{"formula": "Al0.5Ti0.5B2", "sg": "#191", "case": "chemically disordered alloy", "xc": "DFT-r2SCAN", "ΔE_f [eV per atom]": -0.54}
{"formula": "K2Mg2Si2O7", "sg": "#162", "xc": "DFT-r2SCAN", "closest Si–O contact distance [Å]": 1.63, "closest Mg–O contact distance [Å]": 2.12, "closest K–O contact distance [Å]": 2.74}
{"formula": "CuMnVO4", "sg": "#63", "case": "(1 1 1)-oriented surface, outermost layer a half layer of Mn, subsurface O, from the bulk band edges", "xc": "DFT-HSE06", "IP [eV]": 6.21}
{"formula": "Y2Ge5", "sg": "Pmmn", "case": "neutral Y vacancy, site 2b at 0.25 0.75 0.69, Y-rich", "xc": "DFT-r2SCAN", "E_form [eV]": 4.33}
{"formula": "rock-salt GaTe", "sg": "Fm-3m", "case": "(110) surface, ending in GaTe over GaTe", "xc": "DFT-r2SCAN", "vacuum work function [eV]": 4.65}
{"formula": "Sb3O4F", "sg": "#14", "case": "vacant F site (VF), in the growth limit that most favours this defect", "xc": "r²SCAN with HSE06 band edges", "E_f(q = +1, E_F = E_VBM) [eV]": -1.28, "E_f(q = 0, E_F = E_VBM) [eV]": 1.37, "E_f(q = -1, E_F = E_VBM) [eV]": 4.07}
{"formula": "Li4InAsO6", "sg": "#5", "case": "H interstitial defect (H(i))", "xc": "DFT-HSE06", "(+/-) CTL above the VBM [eV]": 3.74, "(+/-) CTL below the CBM [eV]": 1.15}
{"formula": "monoclinic zirconia", "case": "Al–Hf defect pair (AlZr–HfZr)", "xc": "DFT-HSE06", "remark": "the host may rearrange around Al_Zr–Hf_Zr(+1)", "total magnetisation (charge state +1) [μ_B]": 2}
{"formula": "BaZr0.381Sn0.619O3", "sg": "#221", "case": "chemically disordered alloy", "xc": "DFT-r2SCAN", "average volume per atom [Å^3/atom]": 14.4}
{"formula": "CaCu3Ir4O12", "sg": "#204", "xc": "DFT-r2SCAN", "net spin moment [μB per atom]": 0.05}
{"formula": "Li2CuP", "sg": "P63/mmc", "xc": "DFT-r2SCAN", "closest Cu–P contact distance [Å]": 2.31, "distance between nearest lithium atoms [Å]": 2.55}
{"formula": "ZrMo2O8 (zirconium molybdate)", "sg": "#12", "xc": "r²SCAN+rVV10", "ΔE_f [eV per atom]": -2.54}
{"formula": "Ru2HfSi", "sg": "#225", "case": "H interstitial defect (H(i))", "xc": "r²SCAN with HSE06 band edges", "(+/0) CTL above the VBM [eV]": 0.81, "(+/0) CTL below the CBM [eV]": 0.02}
{"formula": "Zn3Se2S", "sg": "#9", "case": "(1 0 1)-oriented surface, outermost layer Zn3Se2S, subsurface Zn3Se2S, from the bulk band edges", "xc": "DFT-r2SCAN", "IP [eV]": 6.04}
{"formula": "Ca5Si2N6", "sg": "#12", "case": "(1 1 -1)-oriented surface, outermost layer Ca (out of CaN), subsurface N (out of CaN) and Si", "xc": "DFT-r2SCAN", "surface formation energy [J m-2]": 1.24}
{"formula": "Ag0.633Cu0.367AlO2", "sg": "R-3m", "case": "random alloy", "xc": "DFT-r2SCAN", "average volume per atom [Å^3/atom]": 10.6}